{"formula": "gaseous Y(NH2)(NMe2)2", "case": "name: amidobis(dimethylamido)yttrium", "xc": "binary-encounter-Bethe (BEB) theory on Hartree-Fock orbitals with an ωB97M-V threshold", "remark": "not checked against measurements", "total electron impact ionisation cross-section at 8 eV [Å²]": 0.102, "total electron impact ionisation cross-section at 10 eV [Å²]": 0.795, "total electron impact ionisation cross-section at 12 eV [Å²]": 1.90, "total electron impact ionisation cross-section at 15 eV [Å²]": 4.08, "total electron impact ionisation cross-section at 20 eV [Å²]": 8.88, "total electron impact ionisation cross-section at 30 eV [Å²]": 15.8}
{"formula": "gaseous CoCp(thf)", "case": "name: (cyclopentadienyl)(tetrahydrofuran)cobalt", "xc": "binary-encounter-Bethe (BEB) theory on G0W0 levels//ωB97X-D3(BJ)", "remark": "not checked against measurements", "total electron impact ionisation cross-section at 8 eV [Å²]": 0.775, "total electron impact ionisation cross-section at 10 eV [Å²]": 2.05, "total electron impact ionisation cross-section at 12 eV [Å²]": 3.29, "total electron impact ionisation cross-section at 15 eV [Å²]": 6.38, "total electron impact ionisation cross-section at 20 eV [Å²]": 12.3, "total electron impact ionisation cross-section at 30 eV [Å²]": 21.3}
{"formula": "gaseous GaMe(OSiMe3)", "case": "name: methyl(trimethylsiloxo)gallium", "xc": "binary-encounter-Bethe (BEB) theory on G0W0 levels//ωB97X-D3(BJ)", "remark": "not checked against measurements", "total electron impact ionisation cross-section at 8 eV [Å²]": 0.0381, "total electron impact ionisation cross-section at 10 eV [Å²]": 0.284, "total electron impact ionisation cross-section at 12 eV [Å²]": 0.968, "total electron impact ionisation cross-section at 15 eV [Å²]": 3.14, "total electron impact ionisation cross-section at 20 eV [Å²]": 8.13, "total electron impact ionisation cross-section at 30 eV [Å²]": 14.9}
{"formula": "gaseous Ru(CO)(tBu-dad)", "case": "name: carbonyl(1,4-di-tert-butyl-1,4-diazabutadiene)ruthenium", "xc": "binary-encounter-Bethe (BEB) theory on G0W0 levels//ωB97X-D3(BJ)", "remark": "not checked against measurements; a ground state's spin is unsure", "total electron impact ionisation cross-section at 8 eV [Å²]": 0.780, "total electron impact ionisation cross-section at 10 eV [Å²]": 2.41, "total electron impact ionisation cross-section at 12 eV [Å²]": 4.23, "total electron impact ionisation cross-section at 15 eV [Å²]": 8.65, "total electron impact ionisation cross-section at 20 eV [Å²]": 18.1, "total electron impact ionisation cross-section at 30 eV [Å²]": 31.5}
{"formula": "gaseous TiCpH2", "case": "name: (cyclopentadienyl)dihydridotitanium", "xc": "binary-encounter-Bethe (BEB) theory on Hartree-Fock orbitals with an ωB97M-V threshold", "remark": "not checked against measurements", "total electron impact ionisation cross-section at 8 eV [Å²]": 0.0248, "total electron impact ionisation cross-section at 10 eV [Å²]": 0.215, "total electron impact ionisation cross-section at 12 eV [Å²]": 1.29, "total electron impact ionisation cross-section at 15 eV [Å²]": 3.02, "total electron impact ionisation cross-section at 20 eV [Å²]": 6.21, "total electron impact ionisation cross-section at 30 eV [Å²]": 10.8}
{"formula": "gaseous LuI", "case": "name: lutetium monoiodide", "xc": "binary-encounter-Bethe (BEB) theory on G0W0 levels//ωB97X-D3(BJ)", "remark": "not checked against measurements", "total electron impact ionisation cross-section at 8 eV [Å²]": 0.413, "total electron impact ionisation cross-section at 10 eV [Å²]": 1.26, "total electron impact ionisation cross-section at 12 eV [Å²]": 2.88, "total electron impact ionisation cross-section at 15 eV [Å²]": 5.07, "total electron impact ionisation cross-section at 20 eV [Å²]": 7.54, "total electron impact ionisation cross-section at 30 eV [Å²]": 10.1}
{"formula": "gaseous ZrCl2(OtBu)", "case": "name: (tert-butoxo)dichlorozirconium", "xc": "binary-encounter-Bethe (BEB) theory on G0W0 levels//ωB97X-D3(BJ)", "remark": "not checked against measurements", "total electron impact ionisation cross-section at 8 eV [Å²]": 0.106, "total electron impact ionisation cross-section at 10 eV [Å²]": 0.404, "total electron impact ionisation cross-section at 12 eV [Å²]": 0.902, "total electron impact ionisation cross-section at 15 eV [Å²]": 3.77, "total electron impact ionisation cross-section at 20 eV [Å²]": 9.44, "total electron impact ionisation cross-section at 30 eV [Å²]": 17.2}
{"formula": "gaseous W(CO)3(NH3)", "case": "name: amminetricarbonyltungsten", "xc": "binary-encounter-Bethe (BEB) theory on G0W0 levels//ωB97X-D3(BJ)", "remark": "not checked against measurements", "total electron impact ionisation cross-section at 8 eV [Å²]": 0.503, "total electron impact ionisation cross-section at 10 eV [Å²]": 1.89, "total electron impact ionisation cross-section at 12 eV [Å²]": 3.10, "total electron impact ionisation cross-section at 15 eV [Å²]": 5.00, "total electron impact ionisation cross-section at 20 eV [Å²]": 8.99, "total electron impact ionisation cross-section at 30 eV [Å²]": 14.7}
{"formula": "gaseous GaMe(O2CH)", "case": "name: (formato)(methyl)gallium", "xc": "binary-encounter-Bethe (BEB) theory on G0W0 levels//ωB97X-D3(BJ)", "remark": "not checked against measurements", "total electron impact ionisation cross-section at 8 eV [Å²]": 0.00188, "total electron impact ionisation cross-section at 10 eV [Å²]": 0.241, "total electron impact ionisation cross-section at 12 eV [Å²]": 0.565, "total electron impact ionisation cross-section at 15 eV [Å²]": 1.54, "total electron impact ionisation cross-section at 20 eV [Å²]": 3.84, "total electron impact ionisation cross-section at 30 eV [Å²]": 7.30}
{"formula": "gaseous Mo(PF3)", "case": "name: (trifluorophosphine)molybdenum", "xc": "binary-encounter-Bethe (BEB) theory on G0W0 levels//ωB97X-D3(BJ)", "remark": "not checked against measurements; a ground state's spin is unsure", "total electron impact ionisation cross-section at 8 eV [Å²]": 0.353, "total electron impact ionisation cross-section at 10 eV [Å²]": 1.57, "total electron impact ionisation cross-section at 12 eV [Å²]": 2.70, "total electron impact ionisation cross-section at 15 eV [Å²]": 4.21, "total electron impact ionisation cross-section at 20 eV [Å²]": 6.65, "total electron impact ionisation cross-section at 30 eV [Å²]": 10.2}
{"formula": "gaseous Ge(dmamp)", "case": "name: (1-dimethylamino-2-methyl-2-propoxo)germanium", "xc": "binary-encounter-Bethe (BEB) theory on G0W0 levels//ωB97X-D3(BJ)", "remark": "not checked against measurements", "total electron impact ionisation cross-section at 8 eV [Å²]": 0.963, "total electron impact ionisation cross-section at 10 eV [Å²]": 1.75, "total electron impact ionisation cross-section at 12 eV [Å²]": 2.89, "total electron impact ionisation cross-section at 15 eV [Å²]": 5.31, "total electron impact ionisation cross-section at 20 eV [Å²]": 10.7, "total electron impact ionisation cross-section at 30 eV [Å²]": 18.5}
{"formula": "gaseous Hf(MeCp)Me", "case": "name: methyl(methylcyclopentadienyl)hafnium", "xc": "binary-encounter-Bethe (BEB) theory on G0W0 levels//ωB97X-D3(BJ)", "remark": "not checked against measurements; spin-contaminated", "total electron impact ionisation cross-section at 8 eV [Å²]": 1.05, "total electron impact ionisation cross-section at 10 eV [Å²]": 2.47, "total electron impact ionisation cross-section at 12 eV [Å²]": 4.24, "total electron impact ionisation cross-section at 15 eV [Å²]": 7.25, "total electron impact ionisation cross-section at 20 eV [Å²]": 12.6, "total electron impact ionisation cross-section at 30 eV [Å²]": 19.5}
{"formula": "gaseous Co(CO)2(NO)(NMe3)", "case": "name: dicarbonyl(nitrosyl)(trimethylamine)cobalt", "xc": "binary-encounter-Bethe (BEB) theory on G0W0 levels//ωB97X-D3(BJ)", "remark": "not checked against measurements; spin-contaminated", "total electron impact ionisation cross-section at 8 eV [Å²]": 0.0923, "total electron impact ionisation cross-section at 10 eV [Å²]": 0.730, "total electron impact ionisation cross-section at 12 eV [Å²]": 1.51, "total electron impact ionisation cross-section at 15 eV [Å²]": 2.89, "total electron impact ionisation cross-section at 20 eV [Å²]": 7.39, "total electron impact ionisation cross-section at 30 eV [Å²]": 15.0}
{"formula": "gaseous nacnac", "case": "name: the neutral radical of the N,N'-dimethyl-2,4-pentanediiminato ligand", "xc": "binary-encounter-Bethe (BEB) theory on G0W0 levels//ωB97X-D3(BJ)", "remark": "not checked against measurements", "total electron impact ionisation cross-section at 8 eV [Å²]": 0.000262, "total electron impact ionisation cross-section at 10 eV [Å²]": 0.332, "total electron impact ionisation cross-section at 12 eV [Å²]": 1.24, "total electron impact ionisation cross-section at 15 eV [Å²]": 3.27, "total electron impact ionisation cross-section at 20 eV [Å²]": 8.40, "total electron impact ionisation cross-section at 30 eV [Å²]": 15.9}
{"formula": "gaseous GeHMe2", "case": "name: hydridodimethylgermanium", "xc": "binary-encounter-Bethe (BEB) theory on G0W0 levels//ωB97X-D3(BJ)", "remark": "not checked against measurements", "total electron impact ionisation cross-section at 8 eV [Å²]": 0.0226, "total electron impact ionisation cross-section at 10 eV [Å²]": 0.374, "total electron impact ionisation cross-section at 12 eV [Å²]": 0.896, "total electron impact ionisation cross-section at 15 eV [Å²]": 2.14, "total electron impact ionisation cross-section at 20 eV [Å²]": 4.82, "total electron impact ionisation cross-section at 30 eV [Å²]": 8.31}
{"formula": "gaseous AlMe(SH)", "case": "name: methyl(sulfanyl)aluminium", "xc": "binary-encounter-Bethe (BEB) theory on G0W0 levels//ωB97X-D3(BJ)", "remark": "not checked against measurements", "total electron impact ionisation cross-section at 8 eV [Å²]": 0.0294, "total electron impact ionisation cross-section at 10 eV [Å²]": 0.408, "total electron impact ionisation cross-section at 12 eV [Å²]": 1.28, "total electron impact ionisation cross-section at 15 eV [Å²]": 2.95, "total electron impact ionisation cross-section at 20 eV [Å²]": 5.81, "total electron impact ionisation cross-section at 30 eV [Å²]": 9.20}
{"formula": "gaseous Sc(SH)", "case": "name: (sulfanyl)scandium", "xc": "binary-encounter-Bethe (BEB) theory on G0W0 levels//ωB97X-D3(BJ)", "remark": "not checked against measurements; a ground state's spin is unsure; spin-contaminated", "total electron impact ionisation cross-section at 8 eV [Å²]": 0.621, "total electron impact ionisation cross-section at 10 eV [Å²]": 1.46, "total electron impact ionisation cross-section at 12 eV [Å²]": 2.74, "total electron impact ionisation cross-section at 15 eV [Å²]": 4.49, "total electron impact ionisation cross-section at 20 eV [Å²]": 6.64, "total electron impact ionisation cross-section at 30 eV [Å²]": 8.93}